one-shot HSE06 on r2SCAN+rVV10 orbitals and geometries gives a slab model of the tetragonal ZrO2 (101) surface (P42/nmc, free-standing, 5 cation layers) (O exchanged for NH on both surfaces at 4 per 45 Å² each, indexed to lattice parameters 3.6, 3.6 and 5.2 Å) (remark: not checked against measurements) a surface energy (mean of both faces, relative to the crystal and free NH3 and H2O at 0 K) of 2.69 J/m², an energy relative to the bulk monoclinic (P21/c) phase and free NH3 and H2O at 0 K of 861.5 meV per cation, an energy of the crystal that it was cut from relative to the bulk monoclinic (P21/c) phase of 96.6 meV per cation and an energy change from the bare film (per O replaced by NH, taking up NH3 and giving off H2O, negative if favorable) of 1.089 eV.
rev-vdW-DF2 gives HCN/MoSi2(110) (tetragonal phase, Mo/Si-terminated) a zero-point energy change on adsorption of 0.09 eV, a net Bader charge on the adsorbate of -1.85 e, a work function change on adsorption (one adsorbate per 1.25 nm²) of 0.09 eV and a highest harmonic wavenumber of the adsorbate of 2975 cm-1.
RPBE + transition-state theory with r2SCAN vibrations predicts that RhSi (space group Pnma) (0.2 at.% excess Rh) (remark: the same calculation in r2SCAN missed its lab check on diffusion in compounds; a lower path may exist) has a Arrhenius activation energy at 300 °C of the net-transport (not tracer) diffusivity of Rh (along c) of 1.37 eV, a log10 of the net-transport (not tracer) diffusivity of Rh in cm²/s at 100 °C (along c) of -24.6, a log10 of the net-transport (not tracer) diffusivity of Rh in cm²/s at 300 °C (along c) of -18.1 and a log10 of the net-transport (not tracer) diffusivity of Rh in cm²/s at 400 °C (along c) of -16.3.
r2SCAN+rVV10 gives TiF4 adsorbed on amorphous SiO2 with 4.1 OH per nm² (coverage 0.69 per nm², intact) (remark: this method missed its lab check; one small patch, and a learned potential made the glass; the surface is metastable, as it has a lower form) an adsorption energy (negative if bound) of -1.15 eV.
DFT-PBEsol gives perovskite SrTiO3 ((111) film at -0.5% biaxial strain, space group P1) (remark: not checked against measurements; its symmetry isn't settled) a theoretical band gap of 2.03 eV.
r2SCAN on r2SCAN+rVV10 geometries gives a surface Ru atom (bonded to H and 9 Ru; level with the adsorbate-free surface's top heavy atom; one of 3 alike) beside reacted HI (split into I (on Ru) and H (on Ru)) on bare Ru(0001) (coverage 0.99 per nm²) (remark: other products may be lower) a Bader charge of Ru (ground state) of 0.02 e, a Bader charge of Ru (with the core hole, counting its charge) of -0.26 e and a range of the initial-state Ru 3d5/2 shifts over the like atoms (highest less lowest) of 0.07 eV.
optB88-vdW//rev-vdW-DF2 gives CCHCHCCHC(C)O* dissociation into CCHCHCCHCO* and C* on Rh(211) (remark: not checked against measurements) a reaction energy (each species adsorbed separately) of -0.67 eV.
r2SCAN with HSE06 band edges predicts that Mg-site As in normal spinel Al2MgO4 (at the chemical-potential limit giving the lowest formation energy, Δμ(As) = 0 eV, Δμ(Mg) = -4.07 eV (elemental references)) (remark: not checked against measurements) has a formation energy with Fermi level at valence band top (charge +2) of -3.53 eV, a formation energy with Fermi level at valence band top (charge +1) of -0.89 eV, a formation energy with Fermi level at valence band top (charge 0) of 3.87 eV, a formation energy with Fermi level at valence band top (charge -1) of 9.62 eV and a formation energy with Fermi level in mid gap of 2.71 eV.
r2SCAN+rVV10 gives OH adsorbed on Si(100)-(2×1), with one OH and one H on each dimer, and every OH on the same side of the row (coverage 0.85 per nm², intact) (remark: at best metastable, as a reacted form is lower in r2SCAN+rVV10; a bond of the surface opens) a vacuum level shift on adsorption of -0.04 eV and a magnitude of the adsorbate's Hirshfeld spin moment of 0.04 μB.
ωB97M-V/SMD//B3LYP-D4 gives acid hydrolysis of the Si–N bond in the silicon nitride cluster model Si(OH)3-NH2 by H3O⁺ in aqueous solution (1 further explicit water, etchant at 1 mol/L, associative path) (remark: this method missed its lab check; with so few waters the separated reactants lie too high, so the etchant seems too reactive) an electronic energy of the reactant complex relative to the separated reactants of -89.3 kJ/mol, an electronic energy of the first transition state relative to the separated reactants (Si-O forms) of -84.5 kJ/mol, an electronic energy of the intermediate relative to the separated reactants (adduct) of -99.7 kJ/mol, an electronic energy of the second transition state relative to the separated reactants (Si-N breaks and H transfer) of -45.0 kJ/mol and an electronic energy of the product complex relative to the separated reactants of -153.5 kJ/mol.
HSE06 (relaxed in HSE06) gives an O vacancy holding two H in amorphous InGaZnO4 (cooled at 270 K/ps) (remark: a learned potential made the glass; not checked against measurements; the RPA puts such levels lower in energy) a standard deviation over sites of the transition level (+2/0) of 0.14 eV and a standard deviation over sites of the transition level (+2/0, after any downhill hop at each charge) of 0.13 eV.
rev-vdW-DF2//r2SCAN+rVV10 predicts that the reaction WF6 → WF6* (between the inhibitors) at a full inhibitor layer of acetylacetone (enol) (bound by Hacac → C5H7O2* + ½ H2; 3.4 per nm²), less one molecule per cell, on bare TiN(100) (1.78 nm² cell) (remark: not checked against measurements; the top may be a constrained point on the way into the layer) has a transition-state energy (relative to the separated reactants) of -0.56 eV.